First-principles data

At the r2SCAN meta-GGA level, hexagonal Al3RuSn2Ti3 (P-62m) shows a ρ of 5.821 g cm⁻³, a mean nearest-neighbour distance of 2.587 angstrom, an a of 6.856 angstrom, a lattice constant c of 3.945 angstrom and an average nearest-neighbor distance at the 11-coordinate Ti site of 2.992 angstrom. At the r2SCAN meta-GGA level, tetragonal CuMgY2 (P4mm) shows a ρ of 4.521 g cm⁻³, a mean nearest-neighbour distance of 2.983 angstrom, an a of 3.358 angstrom, a lattice constant c of 8.651 angstrom and an average nearest-neighbor distance at the 13-coordinate Cu site of 3.115 angstrom. In experiments on TaS2 (trigonal), the density is 7.1 g/cm³ (powder, pyknometric). According to rVV10, rhombohedral TaS2 (tantalum(IV) sulfide) (R-3m) has a ρ of 6.668 g cm⁻³, a mean nearest-neighbour distance of 2.498 angstrom, an a of 3.404 angstrom, a lattice constant c of 18.24 angstrom and an average nearest-neighbor distance at the 6-coordinate Ta site of 2.498 angstrom. According to r2SCAN meta-GGA, monoclinic AgCdCuGeS2Te2 (C2) has a ρ of 5.492 g cm⁻³, a mean nearest-neighbour distance of 2.441 angstrom, an a of 8.344 angstrom, a b lattice parameter of 11.46 angstrom, a lattice constant c of 5.888 angstrom and a β (conventional cell) of 133.4 deg. When STi2 (Pnnm) is measured, the density is 4.8 g/cm³. According to r2SCAN meta-GGA, hexagonal STi2 (P63/mmc) has a ρ of 4.406 g cm⁻³, a mean nearest-neighbour distance of 2.468 angstrom, an a of 3.203 angstrom, a lattice constant c of 10.84 angstrom and an average nearest-neighbor distance at the 3-coordinate Ti site of 2.468 angstrom. At the r2SCAN meta-GGA level, cubic AuInNi (F-43m) shows a ρ of 10.64 g cm⁻³, a mean nearest-neighbour distance of 2.658 angstrom, an a of 6.139 angstrom and an average nearest-neighbor distance at the 4-coordinate Ni site of 2.658 angstrom. According to r2SCAN meta-GGA, orthorhombic C2Nb2V (Immm) has a ρ of 7.142 g cm⁻³, a mean nearest-neighbour distance of 2.101 angstrom, an a of 3.034 angstrom, a b lattice parameter of 4.476 angstrom, a lattice constant c of 8.929 angstrom and an average nearest-neighbor distance at the 4-coordinate V site of 2.086 angstrom. According to r2SCAN meta-GGA, orthorhombic Ni2PtRu3W2 (Fmmm) has a ρ of 15.11 g cm⁻³, a mean nearest-neighbour distance of 2.637 angstrom, an a of 7.337 angstrom, a b lattice parameter of 7.580 angstrom, a lattice constant c of 7.774 angstrom and an average nearest-neighbor distance around Ru (CN = 12) of 2.675 angstrom.